PBEsol gives Pb$_3$STe$_2$ (I4/mmm) a theoretical E$_g$^dir of 0.181 eV.

LDA gives a neutral vacant Si site (site 7 of 7) in ordered Sn$_{0.125}$Si$_{0.875}$ (P3m1) (32-atom supercell) a DOS near E$_F$ (about ±0.4 eV) of 0.185 states/eV per atom.